{"compound": "AlMg₂Tl", "space_group": "F4̄3m", "method": "MS2", "electronic density of states near the Fermi level (within about 0.2 eV) [states/eV per atom]": 0.417}
{"compound": "Al3N2P", "space_group": "P3m1", "method": "DFT (PBEsol)", "average volume per atom [Å³/atom]": 13.2}
{"compound": "As₂Pd₂Sr", "space_group": "I4/mmm", "method": "revPBE", "formation enthalpy [eV/atom]": -0.78}
{"compound": "Co₃Fe₂Pd₃", "space_group": "P4̄m2", "method": "EAM (force field)", "bulk elastic modulus [GPa]": 177}
{"compound": "O₂Ti", "space_group": "Pbcn", "system": "on the lattice of SnO2", "method": "DFT-LDA", "direction-averaged hole mass mh (harmonic mean) [m_e]": 1.480, "experiment": "unstrained O2Ti (anatase, I41/amd): hole mass 0.8 m_e"}
{"compound": "NbO₅Ta", "space_group": "Cm", "method": "DFT-LDA", "calculated band gap Eg [eV]": 2.04}
{"compound": "HgZnO2", "space_group": "P3m1", "method": "DFT (PBE)", "average volume per atom [Å³/atom]": 14.9}
{"compound": "Mo₃N₂Ti", "space_group": "Imm2", "system": "+2% biaxial strain in the (001) plane", "method": "PET-MAD-S 1.6 (machine-learned potential)", "average volume per atom [Å³/atom]": 12.1}
{"compound": "Pt₂SSe", "space_group": "P6̄m2", "method": "MACE-MPA-0 (machine-learned potential)", "average volume per atom [Å³/atom]": 18.5}
{"compound": "Nb4CN3", "space_group": "P-3m1", "method": "SevenNet-0 (machine-learned potential)", "average volume per atom [Å³/atom]": 11.4}
{"compound": "CN₃Ti₂Zr₂", "space_group": "R3̄m", "method": "TPSS", "electronic density of states near the Fermi level (within about 0.2 eV) [states/eV per atom]": 0.338}
{"compound": "CO₂Ti₂", "space_group": "I4̄m2", "system": "-2.4% biaxial strain in the (110) plane", "method": "PBE+D3(BJ)", "lattice strain Δd/d0 of the (110) planes [%]": 1.944}